First-principles data

LAK ΔSCF on r²SCAN geometries run on amorphous InGaZnO4 of low density (5.24 g/cm³), Zn atom (neighbours O at 1.85, 1.85 and 2.06 Å; nearest metal Zn at 3.15 Å; 3.97 Å from the defect) at interstitial H (charge +1; as a hydroxyl; nearest metals Zn at 2.7 Å, Zn at 2.7 Å, Zn at 2.7 Å, Zn at 3.5 Å and In at 3.8 Å) (remark: not checked against measurements; a learned potential made the glass; without the cell's charged background, about 0.2 eV higher per unit of positive charge) finished: Zn 2p binding energy relative to the average for zinc in the defect-free film = 0.33 eV